DFT results

| crystal | case | functional | remark | result |
|---|---|---|---|---|
| the reaction MoO2Br2* → MoO2Br* + Br* on Mo(321) precovered with 7.2 CO per nm² | 1.11 nm² cell | RPBE//rev-vdW-DF2 | the layer rearranges into a higher form than its reference, and a lower one may exist; it may split as it lands; the saddle has no imaginary mode on a rigid slab | activation barrier from the adsorbed reactant 0.72 eV |
| the reaction Rh(C2H4)2(acac)* → Rh(CH3C(O)CHC(CH2)O)(C2H4)2* + H* on Rh(111) precovered with 15.9 Si per nm² | 1.57 nm² cell, acac: acetylacetonate | optB88-vdW//rev-vdW-DF2 | the same calculation in rev-vdW-DF2 missed its lab check on clean surfaces' barriers | activation barrier from the adsorbed reactant 1.79 eV; reverse activation barrier from the separately adsorbed products 2.49 eV; energy of the transition state relative to the gas-phase reactant 0.58 eV |
| dissociation step *CHCHCCHCC → *CCHCC + *C2H2 on the (100) facet of Ir | - | r²SCAN+rVV10//rev-vdW-DF2 | the same calculation in rev-vdW-DF2 missed its lab check | activation barrier from the adsorbed reactant 1.33 eV |
| reaction Ru(EtCp)2* → Ru(cyclo[C(CH2CH3)CCHCHCH])(EtCp)* + H* on Ru(10-15) precovered with 1.2 (EtCp) per nm² | slab cell with a surface area of 1.69 nm² | rev-vdW-DF2 | this method missed its lab check on clean surfaces' barriers; an adsorbate's ring lies on the surface, and has nearly left its metal; an adsorbed state may be short-lived | activation barrier from the adsorbed reactant 0.48 eV |